Computed values

formula & space group & functional & result \\
\hline
tetragonal La₄CSb₂ & I4/mmm & r²SCAN+rVV10 & D(EF) with spin-orbit interaction 0.81 per eV per atom \\
triclinic C₁₄H₁₈O₆ & P1̄ & r²SCAN+rVV10 & formation energy per atom -0.40 eV atom⁻¹ \\
monoclinic Au₄Sn₂Bi₃ & C2/m & r²SCAN+rVV10 & CIE 1976 lightness 92; CIE a* 1; b* coordinate in CIELAB colour space -1; chroma (C*ab) 1 \\
orthorhombic TiIrGa₂ & Cmcm & DFT-r2SCAN & number of 3d electrons per titanium atom in filled states 2.8; band center ε_3d − EF of occupied Ti states -1.75 eV; number of 5d electrons per iridium atom in filled states 8.0; band center ε_5d − EF of occupied Ir states -3.05 eV; number of 4s electrons per gallium atom in filled states 1.1; band center ε_4s − EF of occupied Ga states -7.32 eV \\
Sc2In2S & R-3m & DFT-r2SCAN & calculated band gap 0.00 eV \\
monoclinic NaV₂Cl₈ & C2/m & r²SCAN+U+rVV10 & volume 28.0 Å^3/atom \\
triclinic C₆H₉N₇O₃ & P1̄ & r²SCAN+rVV10 & number of 2p electrons per carbon atom in filled states 2.4; centroid of the occupied C 2p PDOS (E_VBM = 0) -5.42 eV; number of 1s electrons per hydrogen atom in filled states 0.6; centroid of the occupied H 1s PDOS (E_VBM = 0) -5.40 eV; number of 2p electrons per oxygen atom in filled states 4.6; centroid of the occupied O 2p PDOS (E_VBM = 0) -3.66 eV \\
LiSr2Pt2Al & Ibam & DFT-r2SCAN & R(450 nm) 37 %; R(550 nm) 60 %; R(633 nm) 62 %; R(650 nm) 62 % \\
orthorhombic YCoO₃ (yttrium orthocobaltite) & Pnma & r²SCAN+U & mh* (∥ a) 5.0 m0; hole effective mass along the b axis 5.7 m0; mh* along c 9.0 m0 \\
CaAgBi & Pnma & r²SCAN+rVV10 & σ_abs/V for a small spherical nanoparticle in water at λ = 400–700 nm 8.0 μm²/μm³; σ_abs/V for a small spherical nanoparticle in water at λ = 700–1350 nm 1.8 μm²/μm³ \\
rhombohedral Na₂ReCl₆ & R3̄ & DFT-HSE06 & calculated band gap 3.01 eV \\
monoclinic CaPt₂Bi₂ & P2₁/m & r²SCAN+rVV10 & R(450 nm) 46 %; R(550 nm) 47 %; R(633 nm) 52 %; R(650 nm) 53 % \\